amorphous InGaZnO4 with a low mass density of 4.75 g cm⁻³, H atom (neighbours Ga at 1.59 Å (which has 3 O); nearest O at 2.63 and 2.70 Å) at an O vacancy holding one H (charge -1; as H on metal; the missing O was bonded to 1 In and 2 Ga; nearest metals Ga at 1.6 Å, Ga at 1.8 Å, In at 2.3 Å, Zn at 3.2 Å and Zn at 3.2 Å)
functional: r2SCAN meta-GGA
remark: such values missed their lab check, which had only other elements; a learned potential made the glass; metals trap two of the electrons, and in HSE06 such forms are almost never as stable as charge +1
nuclear quadrupole coupling constant C_Q of ²H: 0.063 MHz
η (EFG): 0.18